DFT results

Hg5ZnSe2Te4 (P3m1); GGA-PBEsol; cell volume per atom 32 Å³/atom
tetragonal PdRhAl4 (P4/mmm), 1/1 SL; MACE-MPA-0 (machine-learned potential); K0 107 GPa
monoclinic Pb3SnS2Te2 (Cm); WC (remark: doubtful: it includes the strain energy of another functional's geometry); formation energy per atom -0.4 eV atom⁻¹
orthorhombic Co2PtPdCuSi (Pmm2), 1/1 SL; MACE-MPA-0 (machine-learned potential); arithmetic mean of the Voigt and Reuss shear moduli 30.83 GPa; E_Hill 86.19 GPa; maximum zone-centre vibrational frequency of the computational cell 343.4 cm^-1; ν_VRH 0.398; polycrystalline longitudinal elastic wave velocity vl 4.335 km/s; S-wave velocity of the polycrystalline material 1.785 km/s
rhombohedral Cs2KCu3AsP (R3m); r²SCAN; cell volume per atom 29 Å³/atom
monoclinic NaLiTiCrSe4 (P2), 2/2 SL; r²SCAN; mean Na–neighbor distance (6 nearest neighbors) 2.873 angstrom; mean Li–neighbor distance (6 nearest neighbors) 2.827 angstrom
trigonal FrKAg2Te2 (P-3m1); PET-MAD-S 1.6 (machine-learned potential); arithmetic mean of the Voigt and Reuss shear moduli 13.39 GPa; E_Hill 33.79 GPa; elastic modulus C11 57.47 GPa; elastic modulus C12 24.84 GPa; elastic modulus C13 10.44 GPa; elastic modulus C33 27.37 GPa
cubic LiTaFeSn (F-43m); r²SCAN; hole conductivity effective mass (directional harmonic mean) 0.848 mₑ
cubic NaCaSb (F-43m); r²SCAN; cell volume per atom 33 Å³/atom
Zn2Cd2SeTe3 (R3m), 4 + 4 superlattice; CAM-B3LYP; calculated bandgap energy 3.7 eV
rhombohedral PtWSe4 (R-3m), 1/1 SL; HSE; calculated bandgap energy 0.0 eV
SrCaO2 (P-3m1), 3 + 3 superlattice; HSE; calculated bandgap energy 4.8 eV